Simulation summary

the reaction SiH2N(C(CH3)(NCH3))(CH3)* → Me-amd* + SiH2* on Ru(0001), Me-amd: N,N'-dimethylacetamidinate | r2SCAN+rVV10//rev-vdW-DF2 (remark: the same calculation in rev-vdW-DF2 missed its lab check) | activation energy from the adsorbed reactant: 0.38 eV
NH₃(ads) → NH₂(ads) + H(ads) on Mo(110) at a F precoverage of 10.7 nm⁻², periodic surface cell of 1.12 square nanometres | rev-vdW-DF2 (remark: this method missed its lab check on clean surfaces' barriers; the layer has a lower arrangement that the search missed; the barrier may be too high, as the path starts above the reactants' lowest state) | activation energy from the adsorbed reactant: 0.91 eV | E_TS − E(separately adsorbed products): 1.37 eV | E_TS(covered) − E_TS(clean), both relative to the gas phase: -0.01 eV
the reaction CH3O* → CH3* + O* on Si-terminated C54-TiSi2(111) | optB88-vdW//rev-vdW-DF2 (remark: the same calculation in rev-vdW-DF2 missed its lab check) | activation energy from the adsorbed reactant: 1.37 eV
elementary step Ir(CH₂CHCH₂)₂* + * → Ir(CH₂CHCH₂)(CH₂CHCH)* + H* on Ir(211) | optB88-vdW//rev-vdW-DF2 (remark: the same calculation in rev-vdW-DF2 missed its lab check) | activation energy from the adsorbed reactant: 0.48 eV
H₂(ads) → 2 H(ads) on acac-covered Rh(111) (1.3 ligands nm⁻²), 1.57 nm² cell, acac: acetylacetonate | r2SCAN+rVV10//rev-vdW-DF2 (remark: the same calculation in rev-vdW-DF2 missed its lab check on clean surfaces' barriers; it may split as it lands; the slab's lower magnetic state isn't used) | activation energy from the adsorbed reactant: 0.01 eV
decomposition of chemisorbed or physisorbed CH₂ to surface-bound CH and H on Al/Co-terminated CoAl(110) | r2SCAN+rVV10//rev-vdW-DF2 (remark: the same calculation in rev-vdW-DF2 missed its lab check; the slab's lower magnetic state isn't used) | activation energy from the adsorbed reactant: 0.06 eV
SiI₂CH₃(a) → SiICH₃(a) + I(a) on the Si-terminated (10-12) face of NbSi₂ | rev-vdW-DF2 (remark: this method missed its lab check) | activation energy from the adsorbed reactant: 0.12 eV
the reaction COOH* → CO2* + H* on Al-terminated γ-TiAl(110) | RPBE//rev-vdW-DF2 | activation energy from the adsorbed reactant: 0.82 eV
the reaction CH2N* → HCN* + H* on N/Ti-terminated TiN(100) | r2SCAN+rVV10//rev-vdW-DF2 (remark: the same calculation in rev-vdW-DF2 missed its lab check) | activation energy from the adsorbed reactant: 0.92 eV